At the r2SCAN+rVV10 level, a free-standing (001) film of 2 cation layers cut from tetragonal (P42/nmc) HfO2 (indexed on a 3.6 × 3.6 × 5.2 Å cell, bare, held to its symmetry) (remark: not checked against measurements) shows an energy of the crystal that it was cut from relative to the bulk monoclinic (P21/c) phase of 127.8 meV per cation.
According to HSE06 on r2SCAN+rVV10 geometries, a freestanding (001)-oriented Hf0.5Zr0.5O2 thin film 6 cation layers thick, cut from the ferroelectric orthorhombic Pca2_1 phase (polar axis: c, cation order: alternating Hf/Zr planes, HCl uptake per face: 1 per 26 Å² cell, face labels: by as-cut polarization) (remark: not checked against measurements) has an energy of the crystal that it was cut from relative to the bulk monoclinic (P21/c) phase of 67.1 meV per cation.
According to r2SCAN+rVV10, a free-standing (101) film of 8 cation layers cut from non-polar orthorhombic (Pbcn) ZrO2 (indexed on a 5.0 × 5.6 × 5.2 Å cell, with 3 H2O taken up on each face per 41 Å² cell) (remark: not checked against measurements) has an energy of the crystal that it was cut from relative to the bulk monoclinic (P21/c) phase of 142.5 meV per cation.